According to r²SCAN, CoLa [R-3m] has a lowest zone-centre optic mode frequency (negative when imaginary) of 25.55 cm-1.
According to GFN1-xTB (tight binding), B2NP [I-42d] has a lowest zone-centre optic mode frequency (negative when imaginary) of 377.9 cm-1.
At the MACE-MPA-0 (machine-learned potential) level, Br4FeRb2 [I4/mmm] (remark: not the ground state) shows a lowest zone-centre optic mode frequency (negative when imaginary) of 28.34 cm-1.
At the HSE06+D3 level, S3Se5 [P1] (under 4 GPa) shows a lowest zone-centre optic mode frequency (negative when imaginary) of 37.37 cm-1.